First-principles data

We ran BLYP on Zn2Al2InMnS8 (C2/m) (remark: doubtful: it includes the strain energy of another functional's geometry) and found that its energy of mixing from Zn2In3MnS8 and Zn2Al3MnS8 in the R-3m structure is 12.59 meV/atom.